Simulation summary

PBEsol+DMFT gives cubic barium ruthenate a largest paramagnetic-state d-shell local moment at long times of 1.091 μ_B, a maximum instantaneous local moment of a d shell of 1.796 μ_B and a mass enhancement m*/m of 2.275. PBEsol+DMFT gives Ni2La2GeAs in P-6m2 a largest paramagnetic-state d-shell local moment at long times of 0.091 μ_B and a maximum instantaneous local moment of a d shell of 1.019 μ_B. PBEsol+DMFT gives the (001) surface of Ni4S in P-421c (7.5 Å film) a largest paramagnetic-state d-shell local moment at long times of 0.691 μ_B, a maximum instantaneous local moment of a d shell of 1.035 μ_B and a mass enhancement m*/m of 3.739. PBEsol+DMFT gives a neutral aluminum vacancy in AlFeF6 in R-3 (32-atom cell) a largest paramagnetic-state d-shell local moment at long times of 4.798 μ_B and a maximum instantaneous local moment of a d shell of 4.816 μ_B. PBEsol+DMFT gives substitutional tin on the thallium site in Tl2AgPdCl6 in Fm-3m (1 in 8) a largest paramagnetic-state d-shell local moment at long times of 0.369 μ_B and a maximum instantaneous local moment of a d shell of 1.069 μ_B. PBEsol+DMFT predicts that substitutional lutetium on the lanthanum site in FeLa2LiO6 in R-3 (25% Lu) (remark: not the ground state) has a largest paramagnetic-state d-shell local moment at long times of 2.844 μ_B and a maximum instantaneous local moment of a d shell of 3.110 μ_B. PBEsol+DMFT predicts that CoV in P63/mmc has a largest paramagnetic-state d-shell local moment at long times of 0.559 μ_B, a maximum instantaneous local moment of a d shell of 1.983 μ_B and a mass enhancement m*/m of 1.498. PBEsol+DMFT gives the (11-20) surface of Co3Cu in R-3m (3.7 Å film) a largest paramagnetic-state d-shell local moment at long times of 1.483 μ_B, a maximum instantaneous local moment of a d shell of 1.825 μ_B and a mass enhancement m*/m of 4.043. PBEsol+DMFT predicts that NiBi in Cmcm has a largest paramagnetic-state d-shell local moment at long times of 0.076 μ_B and a maximum instantaneous local moment of a d shell of 0.961 μ_B. PBEsol+DMFT gives the (100) surface of AgNbSe3 in Cmcm (3.5 Å film) a largest paramagnetic-state d-shell local moment at long times of 0.054 μ_B and a maximum instantaneous local moment of a d shell of 1.669 μ_B. PBEsol+DMFT predicts that ordered BaPbTa0.5Nb1.5O6 in I4mm has a largest paramagnetic-state d-shell local moment at long times of 0.287 μ_B, a maximum instantaneous local moment of a d shell of 1.536 μ_B and a mass enhancement m*/m of 1.254. PBEsol+DMFT predicts that substitutional sodium on the iron site in L12-ordered PtFe3 (1 in 24) has a largest paramagnetic-state d-shell local moment at long times of 2.539 μ_B and a maximum instantaneous local moment of a d shell of 2.784 μ_B.